Calculated properties

Hf₂CuIn (space group I4/mmm) by r2SCAN -> reflectance dip wavelength 490 nm, R at the reflectance dip 40 %
CaIrSn (space group P4/nmm) by r2SCAN -> reflectance dip wavelength 440 nm, R at the reflectance dip 38 %
Mg₂Ag₉In (space group P4/mmm) by r2SCAN -> reflectance dip wavelength 460 nm, R at the reflectance dip 59 %
Ti₂NbSnN (space group Cmcm) by r2SCAN -> reflectance dip wavelength 440 nm, R at the reflectance dip 44 %
Sc₂Ir₃Zn (space group P3̄m1) by r2SCAN -> reflectance dip wavelength 390 nm, R at the reflectance dip 36 %
Y3Cu4Ga2 (space group C2/m) by r2SCAN -> reflectance dip wavelength 440 nm, R at the reflectance dip 34 %
ScPd2Cd (space group Fm-3m) by r2SCAN -> reflectance dip wavelength 520 nm, R at the reflectance dip 35 %
Rh₃Zn₇ (space group C2/m) by r2SCAN -> reflectance dip wavelength 400 nm, R at the reflectance dip 38 %
ZrCo₄Ni (space group F4̄3m) by r2SCAN -> reflectance dip wavelength 530 nm, R at the reflectance dip 56 %
Sc₃PdSe (space group Cmcm) by r2SCAN -> reflectance dip wavelength 480 nm, R at the reflectance dip 33 %
Ba₄Au₃Br (space group Cmmm) by r2SCAN -> reflectance dip wavelength 460 nm, R at the reflectance dip 5 %
Ba₂RhPd₃Sb₄ (space group P4̄m2) by r2SCAN -> reflectance dip wavelength 480 nm, R at the reflectance dip 30 %